P at a subsurface interstitial site of Mo(110), P coverage of 1.8 atoms/nm², most favorable site 2.15 to 4.3 Å beneath the surface / r2SCAN+rVV10 on rescaled rev-vdW-DF2 geometries (remark: the same calculation in rev-vdW-DF2 missed its lab check on pure metals; in this small cell a structure with slid planes lies lower) / absorption energy (P taken from gaseous PH3 minus 3/2 H2, negative if exothermic): 4.12 eV / energy relative to P on the surface: 6.66 eV
Si at a subsurface interstitial site of Ru(10-11), Si coverage of 1.5 atoms/nm², most favorable site 2.15 to 4.3 Å beneath the surface / BEEF-vdW on rescaled rev-vdW-DF2 geometries (remark: the same calculation in rev-vdW-DF2 missed its lab check on pure metals; metastable, as a structure with a displaced host atom lies over 1 eV lower) / absorption energy (Si taken from solid Si, negative if exothermic): 3.85 eV / energy relative to Si on the surface: 5.51 eV
subsurface interstitial F under the Si-terminated C49-TiSi2(021) surface, axes a < c < b, 1.2 F atoms/nm², most stable site 2.37 to 4.73 Å deep / RPBE on rescaled rev-vdW-DF2 geometries (remark: the same calculation in rev-vdW-DF2 missed its lab check on pure metals; the real surface would probably be partly covered by its own adatoms; metastable, as a structure with a displaced host atom lies lower) / absorption energy (F taken from gaseous HF minus ½ H2, negative if exothermic): 3.13 eV / energy relative to F on the surface: 4.13 eV
Al/Ru-terminated RuAl(110) with N in a subsurface interstitial position, 1.3 N nm⁻², minimum-energy subsurface site no deeper than 2.15 Å / rev-vdW-DF2 (remark: this method missed its lab check on pure metals) / absorption energy (N taken from gaseous NH3 minus 3/2 H2, negative if exothermic): 1.08 eV / energy relative to N on the surface: 1.18 eV
interstitial O in the subsurface of Al-terminated Al₃Ta(110), O coverage of 1.4 atoms/nm², most favorable site 2.15 to 5 Å beneath the surface / BEEF-vdW on rescaled rev-vdW-DF2 geometries (remark: the same calculation in rev-vdW-DF2 missed its lab check on pure metals) / absorption energy (O taken from gaseous H2O minus H2, negative if exothermic): 0.81 eV / energy relative to O on the surface: 2.34 eV
interstitial hydrogen beneath the stepped Rh(211) surface, 1.4 H nm⁻², minimum-energy subsurface site no deeper than 2.15 Å / rev-vdW-DF2 (remark: this method missed its lab check on pure metals) / absorption energy (H taken from gaseous ½ H2, negative if exothermic): 0.22 eV / energy relative to H on the surface: 0.81 eV